Computed values

According to DFT (r2SCAN), CaSc2In3 (P4/mmm) has an interband ε2 (0.5 eV) of 47, an interband ε2 (0.75 eV) of 33, an interband ε2 (1 eV) of 35, an interband ε2 (1.25 eV) of 35, an interband ε2 (1.5 eV) of 26 and an interband ε2 (2 eV) of 23.
According to r2SCAN+rVV10, Li2NbI6 (R-3) has a site moments (Nb) of 0.80 μB.
At the DFT (r2SCAN) level, ScHfZr2N (P4/mmm) shows a volume of 18.8 Å³ per atom.
At the DFT (r2SCAN) level, Sc2RhAl8 (P4/mmm) shows a shear modulus of 75.1 GPa, a Young's modulus of 181 GPa, a Poisson ratio of 0.21, a density of 3.64 g/cm³, a hydrostatic bulk modulus of 103 GPa and a universal anisotropy index of 0.06.
At the r2SCAN+rVV10 level, C16H38I2N4O2 (P-1) shows an elastic constant (C45) of -1.3 GPa, an elastic constant (C46) of -0.7 GPa and an elastic constant (C56) of 0.8 GPa.
At the DFT (r2SCAN) level, MnCo2Ni5 (Fmm2) shows a log moment slope with log volume of 0.51 and a hydrostatic bulk modulus of 198 GPa.
According to r2SCAN+rVV10, PbAcInCl6 (P42nm) has an electrons per atom (filled shells, Ac 6d) of 1.5, an electrons per atom (filled shells, Ac 5f) of 0.4, a band centre from the valence band top (filled shells, Ac 5f) of -2.52 eV, an electrons per atom (filled shells, Cl 3p) of 5.4 and a band centre from the valence band top (filled shells, Cl 3p) of -2.69 eV.
According to r2SCAN+U+rVV10, NH4V(NH3)O(PO4) (P21) has a mean spins with what they induce (V) of 1 μB.
At the DFT (r2SCAN) level, In2Ga3Sn2 (P-1) shows a unscreened plasma energy of free electrons of 6.02 eV, a least unscreened plasma energy over polarisations of 4.83 eV, a lowest plasmon of 12.75 eV, a plasmonic quality −ε1/ε2 at 633 nm of 1.1, a sunlight absorbed by an opaque piece of 20 % and a daylight through a 10 nm film of 12 %.
At the r2SCAN+rVV10 level, LaAsSe (P21/m) shows an elastic constant (C44) of 37.5 GPa, an elastic constant (C55) of 35.8 GPa, an elastic constant (C66) of 68.0 GPa, an elastic constant (C15) of -4.3 GPa, an elastic constant (C25) of -2.0 GPa and an elastic constant (C35) of -5.0 GPa.
At the r2SCAN shifted to the HSE06 gap level, RbLiInF5 (C2/c) shows an onset of direct absorption at 1 per μm of 7.59 eV, a theoretical onset above band gap of 0.21 eV, an onset of direct absorption at 10 per μm of 8.15 eV, a direct absorption at 589 nm of 0.00 per μm and an efficiency of an ideal solar cell 0.5 μm thick by direct absorption of 0.0 %.
At the r2SCAN+rVV10 level, K2TlPbBr6 (P21/c) shows a plasma frequency of 1.57 eV, a rms Fermi velocity of 2.73 ×10⁵ m/s, a resistivity times mean free path of 57.8 ×10⁻¹⁶ Ω m², a lowest plasma frequency of 1.53 eV, a highest plasma frequency of 1.61 eV and a resistivity times mean free path along best axis of 54.1 ×10⁻¹⁶ Ω m².